Calculated properties

When the recoil ejection of Si(OH) from the surface of 4H-SiC(0001), with one OH on each top Si atom (kick along the outward normal to the group Si(OH) as a whole, which has 3 Si-C bonds to the surface and whose Si lies 2.06 Å below the highest atom, 0.98 nm² cell at 0 K) is calculated with r2SCAN, the mean length of its Si-C bonds to the surface (before the kick) is 1.88 Å, the Si-O bond length within the group (before the kick) is 1.66 Å, the O-H bond length within the group (before the kick) is 0.97 Å and the total Bader charge of the group (before the kick) is 2.06 e.